Computed values

Crystal	Theory	Remark	Result
homogeneous gas-phase protolytic reaction between Nb(CH<sub>3</sub>)<sub>3</sub>Cl<sub>2</sub> and HI producing Nb(CH<sub>3</sub>)<sub>2</sub>Cl<sub>2</sub>I and CH<sub>4</sub>	ωB97M-V//ωB97X-D3(BJ)	this method missed its lab check on transition metals' reaction enthalpies	heat of reaction ΔH at 298 K -133.5 kJ/mol; free enthalpy of reaction Δ<sub>r</sub>G at 100 °C and 1 bar -129.7 kJ/mol; free enthalpy of reaction Δ<sub>r</sub>G at 200 °C and 1 bar -128.9 kJ/mol; free enthalpy of reaction Δ<sub>r</sub>G at 300 °C and 1 bar -127.8 kJ/mol; free enthalpy of reaction Δ<sub>r</sub>G at 400 °C and 1 bar -126.6 kJ/mol
the gas-phase protolysis Ti(OH)3I + H2O → Ti(OH)4 + HI	PBE0-D3(BJ)//ωB97X-D3(BJ)	the same calculation in ωB97M-V missed its lab check on transition metals' reaction enthalpies	heat of reaction ΔH at 298 K 27.1 kJ/mol
homogeneous gas-phase protolytic reaction between MoF<sub>6</sub> and HBr producing MoBrF<sub>5</sub> and HF	r2SCAN-D4//ωB97X-D3(BJ)	the same calculation in ωB97M-V missed its lab check on transition metals' reaction enthalpies	heat of reaction ΔH at 298 K 30.8 kJ/mol
the gas-phase protolysis In(CH3O)2F + CH3OH → In(CH3O)3 + HF	PBE0-D3(BJ)//ωB97X-D3(BJ)	-	heat of reaction ΔH at 298 K 36.1 kJ/mol